Calculated properties

MACE-MPA-0 (machine-learned potential) gives a HgZnSSe(112̄0) slab (R3m) (12.2 Å thick) a surface energy per unit area of 0.22 J m-2.
DFT (r2SCAN) gives an isolated sheet of Mo₃SeS₂Te₃ (remark: doubtful) a m_h* (harmonic average over directions) of 6.678 m_0.
DFT-PBEsol predicts that SiGe (R-3m) (under -1% of biaxial strain in the (0001) plane ({111} on the underlying cubic axes)) has a lattice constant a of 3.893 Å and a c-axis length of 19.31 Å.
SevenNet-l3i5 (machine-learned potential) predicts that the (11-20) surface of AgAl (P-6m2) (8.8 Å film) has a surface energy per unit area of 0.89 J m-2.